Simulation summary

According to SG4, orthorhombic Be<sub>2</sub>CdS<sub>2</sub>Se (space group Cmc2<sub>1</sub>) has a mean electronic dielectric constant ε<sub>∞</sub> of 6.288 and a static refractive index n(0) averaged over directions of 2.507. According to LDA, Cs2H4AsP (space group Imm2) has a mean electronic dielectric constant ε<sub>∞</sub> of 4.089 and a static refractive index n(0) averaged over directions of 2.022.